amorphous Sb15Se54S31
functional: r²SCAN+rVV10
remark: a learned potential made the glass; its conductivities tend to be high
minimum thermal conductivity at 300 K (Cahill-Pohl model): 0.26 W/(m·K)
κ_min (Cahill-Pohl, high-T limit): 0.26 W/(m·K)
vL: 2.21 km/s
transverse sound speed cT: 1.14 km/s

a-Hf0.89La0.11O1.8N0.09
functional: r²SCAN+rVV10
remark: a learned potential made the glass
minimum thermal conductivity at 300 K (Cahill-Pohl model): 0.89 W/(m·K)
κ_min (Cahill-Pohl, high-T limit): 0.98 W/(m·K)
vL: 4.68 km/s
transverse sound speed cT: 2.45 km/s

a-Al2O3–SiO2–ZrO2 (66.7 mol% Al2O3, 23.3 mol% SiO2, 10 mol% ZrO2)
functional: r²SCAN+rVV10
remark: a learned potential made the glass
minimum thermal conductivity at 300 K (Cahill-Pohl model): 1.4 W/(m·K)
κ_min (Cahill-Pohl, high-T limit): 1.8 W/(m·K)
vL: 7.67 km/s
transverse sound speed cT: 4.12 km/s

amorphous Hf77Ti23 oxide
functional: r²SCAN+rVV10
remark: a learned potential made the glass
minimum thermal conductivity at 300 K (Cahill-Pohl model): 0.97 W/(m·K)
κ_min (Cahill-Pohl, high-T limit): 1.1 W/(m·K)
vL: 5.04 km/s
transverse sound speed cT: 2.57 km/s

a-HfO2–ZrO2–TiO2–Al2O3 (33.7 mol% HfO2, 28.1 mol% ZrO2, 25.8 mol% TiO2, 12.4 mol% Al2O3)
functional: r²SCAN+rVV10
remark: a learned potential made the glass
minimum thermal conductivity at 300 K (Cahill-Pohl model): 1.1 W/(m·K)
κ_min (Cahill-Pohl, high-T limit): 1.2 W/(m·K)
vL: 5.63 km/s
transverse sound speed cT: 2.91 km/s

a-ZnO–Ga2O3–In2O3–SnO2 (37.3 mol% ZnO, 18 mol% Ga2O3, 15.3 mol% In2O3, 29.3 mol% SnO2)
functional: r²SCAN+rVV10
remark: a learned potential made the glass
minimum thermal conductivity at 300 K (Cahill-Pohl model): 0.96 W/(m·K)
κ_min (Cahill-Pohl, high-T limit): 1.1 W/(m·K)
vL: 5.22 km/s
transverse sound speed cT: 2.65 km/s

a-HfO2–Al2O3 (78 mol% HfO2, 22 mol% Al2O3)
functional: r²SCAN+rVV10
remark: a learned potential made the glass
minimum thermal conductivity at 300 K (Cahill-Pohl model): 1.0 W/(m·K)
κ_min (Cahill-Pohl, high-T limit): 1.1 W/(m·K)
vL: 5.11 km/s
transverse sound speed cT: 2.72 km/s

amorphous Si60C27N13 at 2.200 g/cm³
functional: r²SCAN+rVV10
remark: a learned potential made the glass
minimum thermal conductivity at 300 K (Cahill-Pohl model): 1.2 W/(m·K)
κ_min (Cahill-Pohl, high-T limit): 1.5 W/(m·K)
vL: 7.95 km/s
transverse sound speed cT: 5.02 km/s

a-Al2O3–Ta2O5 (76 mol% Al2O3, 24 mol% Ta2O5)
functional: r²SCAN+rVV10
remark: a learned potential made the glass
minimum thermal conductivity at 300 K (Cahill-Pohl model): 1.2 W/(m·K)
κ_min (Cahill-Pohl, high-T limit): 1.4 W/(m·K)
vL: 6.20 km/s
transverse sound speed cT: 3.37 km/s

a-SiO2–MgO (87 mol% SiO2, 13 mol% MgO)
functional: r²SCAN+rVV10
remark: a learned potential made the glass; the cells have voids
minimum thermal conductivity at 300 K (Cahill-Pohl model): 1.0 W/(m·K)
κ_min (Cahill-Pohl, high-T limit): 1.2 W/(m·K)
vL: 5.70 km/s
transverse sound speed cT: 3.40 km/s

a-TiO2–ZnO–Ta2O5 (78.8 mol% TiO2, 17.6 mol% ZnO, 3.6 mol% Ta2O5)
functional: r²SCAN+rVV10
remark: a learned potential made the glass
minimum thermal conductivity at 300 K (Cahill-Pohl model): 1.1 W/(m·K)
κ_min (Cahill-Pohl, high-T limit): 1.4 W/(m·K)
vL: 6.01 km/s
transverse sound speed cT: 3.12 km/s

amorphous Ta52Ba19La17Ge12 oxide
functional: r²SCAN+rVV10
remark: a learned potential made the glass
minimum thermal conductivity at 300 K (Cahill-Pohl model): 0.68 W/(m·K)
κ_min (Cahill-Pohl, high-T limit): 0.72 W/(m·K)
vL: 3.83 km/s
transverse sound speed cT: 2.03 km/s